## AmCl3 in P63/m, (10-10) surface, 12.7 Å film
HSE results
magnetic moment: 1.5 μB per atom

## monoclinic Si5C in #8
GFN1-xTB (tight binding) results
density of states within about 0.4 eV of the Fermi level: 0.061 states/eV per atom

## monoclinic ordered AlP0.6As0.4(010) in #8, 5.9 Å slab
r²SCAN results
electron affinity: 5.0 eV

## Mg2CdZnSe4 in I-42m, I substituting for Se, 1 in 16
HSE results
calculated widest gap near the Fermi level: 2.460 eV
calculated gap between filled and empty levels: 0.000 eV

## TiCuGa in P-62m
r²SCAN results
formation energy: -0.3 eV per atom

## TaMo3W4B4 in Amm2
BEEF-vdW results
remark: doubtful: it includes the strain energy of another functional's geometry
formation energy: -0.3 eV per atom

## orthorhombic Mo2WNb(100) in #71, 6.3 Å slab
r²SCAN results
work function: 4.0 eV

## TiNbCN in P4mm
OFR2 results
density of states within about 0.4 eV of the Fermi level: 0.423 states/eV per atom

## tetragonal Al2CuAgS4 in #121
PBE0-1/3 results
calculated widest gap near the Fermi level: 4.033 eV
calculated gap between filled and empty levels: 4.033 eV

## cubic Cu2ScMg in #225
HSE results
calculated band gap: 0.0 eV

## orthorhombic antimony selenide in #62, 2D slab, 1L nanosheet
HSE06@PBE results
calculated smallest direct gap: 1.298 eV
lab value: bulk Sb2Se3 (orthorhombic, Pnma): smallest direct gap 1.17 eV (298 K)

## monoclinic lead titanate in #11
r²SCAN results
hole mass (harmonic mean over directions): 1.190 m_e

## K2MgGeS4 in C2, (100) surface, 3.5 Å film
HSE results
calculated band gap: 3.2 eV

## trigonal Cd3Mg3Se4Te2 in #156
DD-r²SCANH results
calculated widest gap near the Fermi level: 1.973 eV
calculated gap between filled and empty levels: 1.973 eV

## ZnTiO3 in P-1, neutral O vacancy (2-fold site), 30-atom cell, from the pure elements
GGA-PBEsol results
remark: doubtful: a label or description may not fit the structure that was computed
formation energy: 4.5 eV

## monoclinic ordered Cd0.75Zn0.25S0.75Se0.25 in #8, Cu incorporated on the Zn sublattice, 1-in-4 replacement
HSE results
calculated widest gap near the Fermi level: 1.789 eV
calculated gap between filled and empty levels: 0.000 eV

## tetragonal Sn3ZnIr4Sr2 in #115, neutral Ir vacancy (site 2 of 3), 30-site supercell, all Δμ = 0 relative to the elemental phases
r²SCAN+D3(BJ)-ATM results
formation energy: 0.8 eV

## tetragonal Ag4LaMg5 in #123
r²SCAN+D3(BJ)+SOC results
density of states within about 0.4 eV of the Fermi level: 0.427 states/eV per atom

## triclinic Hg5MgSeTe5 in #1, Sb incorporated on the Te sublattice (site 2 of 5), 1-in-15 replacement
r²SCAN+D3(BJ) results
substitution energy: 1.1 eV

## platinum
WC results
density of states within about 0.4 eV of the Fermi level: 1.537 states/eV per atom

## trigonal NbTaHfN3 in #156, neutral Hf vacancy (site 2 of 2), 48-atom supercell
HSE results
density of states within about 0.4 eV of the Fermi level: 0.191 states/eV per atom

## Sc2Ru3Al in Cmmm, (100) surface, 6.5 Å film
rev-vdW-DF2 results
remark: doubtful: it includes the strain energy of another functional's geometry
surface energy: 2.3 J/m²

## monoclinic Ag4SiSe4(010) in #8, 13.2 Å slab
r²SCAN+D3(BJ) results
electron affinity: 5.5 eV

## La2Pd3Ga4Sn in P-4m2, neutral H interstitial, 30-atom cell
GGA-PBEsol results
density of states within about 0.4 eV of the Fermi level: 0.508 states/eV per atom